First-principles data

Formula & Space group & System & Functional & Remark & Result & experiment \\
\hline
Tb2InGe2 & P4/mbm & (201) surface & DFT-r2SCAN & - & surface energy 0.94 J/m² & - \\
Mg$_{3}$Al$_{3}$N$_{5}$ & R3m, no. 160 & - & DFT-r2SCAN & without LO-TO splitting & top optical phonon 821 cm⁻¹ & - \\
NF$_{3}$ & Fd$\bar{3}$, no. 203 & - & r2SCAN+rVV10 & - & volume 16.2 Å³ per atom & - \\
Ca$_{2}$MgMoO$_{6}$ & P2$_{1}$/c, no. 14 & - & r2SCAN+U & - & bulk modulus 149 GPa & - \\
(SF$_{3}$)(BF$_{4}$) & I$\bar{4}$2m, no. 121 & (3 1 0) face & DFT-r2SCAN & - & surface energy 0.03 J/m² & - \\
Y$_{3}$CP & C2/m, no. 12 & - & DFT-r2SCAN & - & volume 23.6 Å³ per atom & - \\
Li$_{5}$Cu$_{3}$Ti$_{4}$O$_{12}$ & C2/m, no. 12 & - & r2SCAN+U & - & static permittivity 23.2 & - \\
Pb2CdZn3W2O12 & I41/acd & - & r2SCAN+U & - & net moment 0.00 μB per atom & - \\
güggenite (Cu$_{2}$MgO$_{3}$) & - & - & r2SCAN+U & - & largest atomic moment 0.63 μB; magnetisation 0.00 T; lead of parallel spins over the best other order -85 meV per magnetic atom & ordered moment = 0.32 μB (for Cu) \\
ScAsO$_{4}$ & Cmcm, no. 63 & - & DFT-r2SCAN & - & energy of formation -2.43 eV per atom & - \\
ThZr$_{2}$GeO$_{8}$ & Cm, no. 8 & - & DFT-r2SCAN & - & density 6.95 g/cm³; energy above competing phases 38 meV/atom; cohesive energy 7.01 eV/atom & - \\
TlAgZn$_{2}$O$_{4}$ & I$\bar{4}$2m, no. 121 & - & DFT-r2SCAN & - & energy of formation -0.98 eV per atom & - \\
MgZnAl$_{4}$S$_{8}$ & F$\bar{4}$3m, no. 216 & temperature: 300 & Boltzmann equation in the hybrid HSE06 & - & mean lattice thermal conductivity at 300 K by the Boltzmann equation in HSE06 10.07 W/(m K); lattice thermal conductivity in its worst direction at 300 K by the Boltzmann equation in HSE06 10.07 W/(m K); ratio of the best direction's lattice thermal conductivity to the worst's at 300 K by the Boltzmann equation in HSE06 1.00; mean width of the phonons, as a share of their frequency, at 300 K by the Boltzmann equation in HSE06 1.44 %; share of the lattice thermal conductivity that is tunnelling between modes at 300 K by the Boltzmann equation in HSE06 5.36 % & - \\
γ′-Co$_{4}$N & - & - & DFT-r2SCAN & - & volume 10.2 Å³ per atom & - \\
Ni$_{2}$CuAl & I4/mmm, no. 139 & - & DFT-r2SCAN & - & resistivity at 300 K 4.2 μΩ cm & - \\
YScZrB6 & P6mm & spin-orbit: if heavy & r2SCAN with the coupling to phonons & - & Sommerfeld coefficient γ in r2SCAN, with any correction for spin-orbit coupling 6.97 mJ/(mol K²) & - \\